DFT results

| formula | space group | case | method | result | measured |
|---|---|---|---|---|---|
| monoclinic Cu9Ge | C2 | - | DFT (r2SCAN) | volumetric mass density 9.09 g/cm3; ΔE vs. competing phases 2 meV per atom; cohesion energy 3.89 eV per atom; Fermi-level density of states 0.25 per eV per atom | - |
| monoclinic LaCuZrN2 | Pm | - | DFT (r2SCAN) | volumetric mass density 7.47 g/cm3; ΔE vs. competing phases 61 meV per atom; cohesion energy 5.96 eV per atom; Fermi-level density of states 0.24 per eV per atom | - |
| BaZnSbTe4 | Pnnm | - | DFT (r2SCAN) | volumetric mass density 5.12 g/cm3; ΔE vs. competing phases 39 meV per atom; cohesion energy 2.95 eV per atom | - |
| triclinic ZrN2O5 | P-1 | - | r2SCAN+rVV10 | volumetric mass density 3.28 g/cm3; ΔE vs. competing phases 54 meV per atom; cohesion energy 5.24 eV per atom | - |
| orthorhombic Sn2MoO4 | Pbcn | - | r2SCAN+rVV10 | volumetric mass density 6.48 g/cm3; ΔE vs. competing phases 145 meV per atom; cohesion energy 5.09 eV per atom | - |
| Mn6Si2B | P-62m | - | DFT (r2SCAN) | volumetric mass density 6.12 g/cm3; ΔE vs. competing phases 38 meV per atom; cohesion energy 4.19 eV per atom; Fermi-level density of states 0.44 per eV per atom | - |
| triclinic RuNb2O5 | P-1 | - | DFT (r2SCAN) | volumetric mass density 5.44 g/cm3; ΔE vs. competing phases 95 meV per atom; cohesion energy 6.60 eV per atom; Fermi-level density of states 0.15 per eV per atom | - |
| orthorhombic Rh2Si | Pnma | - | DFT (r2SCAN) | volumetric mass density 9.86 g/cm3; cohesion energy 5.93 eV per atom; Fermi-level density of states 0.749 per eV per atom | density = 9.899 g/cm³ (PbCl2 type, X-ray density) |
| hexagonal CoFeSc2AlO7 | P6_3mc | - | r2SCAN+U | volumetric mass density 4.31 g/cm3; ΔE vs. competing phases 50 meV per atom | - |
| La2ZnO4 | I4/mmm | - | DFT (r2SCAN) | volumetric mass density 6.60 g/cm3; cohesion energy 5.99 eV per atom | - |
| NiW2O7 | P-1 | - | r2SCAN+U+rVV10 | volumetric mass density 7.97 g/cm3; ΔE vs. competing phases 16 meV per atom | - |
| RuNb2O6 | P42/mnm | - | DFT (r2SCAN) | volumetric mass density 6.16 g/cm3; ΔE vs. competing phases 65 meV per atom; cohesion energy 6.40 eV per atom | - |
| cubic Ti4Mn3Ga | Im-3m | - | DFT-PBEsol | volumetric mass density 6.63 g/cm3; ΔE vs. competing phases 65 meV per atom; Fermi-level density of states 1.06 per eV per atom | - |
| orthorhombic Ti2Ru5B3 | Pnma | - | DFT (r2SCAN) | volumetric mass density 8.95 g/cm3; cohesion energy 6.56 eV per atom; Fermi-level density of states 0.38 per eV per atom | - |
| rhombohedral GaGePo | R-3m | - | r2SCAN+rVV10 | volumetric mass density 6.68 g/cm3; ΔE vs. competing phases 14 meV per atom; cohesion energy 3.33 eV per atom; Fermi-level density of states 0.00 per eV per atom | - |
| Bi2MnFeO6 | P1 | - | DFT (r2SCAN) | volumetric mass density 8.36 g/cm3; cohesion energy 4.51 eV per atom | - |
| HgGaTeSeBr | Cm | - | r2SCAN+rVV10 | volumetric mass density 6.06 g/cm3; ΔE vs. competing phases 51 meV per atom; cohesion energy 2.60 eV per atom | - |
| Ba2PdMoTe4 | P1 | no spin | DFT (r2SCAN) | volumetric mass density 5.92 g/cm3; cohesion energy 4.01 eV per atom; Fermi-level density of states 0.13 per eV per atom | - |
| tetragonal Sr2Ge3 | P4_12_12 | - | DFT (r2SCAN) | volumetric mass density 4.57 g/cm3; cohesion energy 3.68 eV per atom; Fermi-level density of states 0.238 per eV per atom | - |
| trigonal Sb2SiSe7 | P31m | - | r2SCAN+rVV10 | volumetric mass density 5.05 g/cm3; ΔE vs. competing phases 101 meV per atom; cohesion energy 3.13 eV per atom | - |
| monoclinic AgCu2Se2 | P2_1/c | - | r2SCAN+rVV10 | volumetric mass density 7.02 g/cm3; cohesion energy 3.48 eV per atom; Fermi-level density of states 0.502 per eV per atom | - |
| triclinic Fe4Ti3O12 | P1 | - | r2SCAN+U | volumetric mass density 4.24 g/cm3; ΔE vs. competing phases 181 meV per atom | - |
| TiVO4(NO3) | P63mc | - | r2SCAN+rVV10 | volumetric mass density 2.61 g/cm3; ΔE vs. competing phases 161 meV per atom; cohesion energy 5.28 eV per atom | - |
| tetragonal MgNiAl5 | P4/mmm | - | DFT (r2SCAN) | volumetric mass density 3.21 g/cm3; ΔE vs. competing phases 37 meV per atom; cohesion energy 3.68 eV per atom; Fermi-level density of states 0.31 per eV per atom | - |
| cubic Ta4Si3 | I-43d | - | DFT (r2SCAN) | volumetric mass density 11.88 g/cm3; ΔE vs. competing phases 246 meV per atom; cohesion energy 6.93 eV per atom; Fermi-level density of states 0.73 per eV per atom | - |
| triclinic CrVF7 | P-1 | - | r2SCAN+U+rVV10 | volumetric mass density 3.70 g/cm3; ΔE vs. competing phases 7 meV per atom | - |
| MgReO3 | P-1 | no spin | r2SCAN+U | volumetric mass density 8.19 g/cm3 | - |
| trigonal Tl4O2(CO2) | P-3m1 | - | DFT (r2SCAN) | volumetric mass density 6.83 g/cm3; ΔE vs. competing phases 179 meV per atom; cohesion energy 3.89 eV per atom | - |
| MnFe6In3GaGeO18 | Pnn2 | - | r2SCAN+U | volumetric mass density 5.75 g/cm3; ΔE vs. competing phases 63 meV per atom | - |
| trigonal Ca2La2O5 | P-3 | - | DFT (r2SCAN) | volumetric mass density 5.15 g/cm3; ΔE vs. competing phases 54 meV per atom; cohesion energy 6.34 eV per atom | - |
| Ba2NiAlN3 | Pca21 | - | r2SCAN+rVV10 | volumetric mass density 5.42 g/cm3; ΔE vs. competing phases 56 meV per atom; cohesion energy 4.84 eV per atom | - |
| monoclinic CaMgCoSnS4 | Pm | - | DFT (r2SCAN) | volumetric mass density 3.42 g/cm3; ΔE vs. competing phases 56 meV per atom; cohesion energy 4.18 eV per atom | - |